{"formula": "orthorhombic molybdenum diphosphide", "sg": "Cmc2₁, No. 36", "xc": "DFT (LDA)", "average DOS within approximately ±0.4 eV of the Fermi level [states/eV per atom]": 0.174}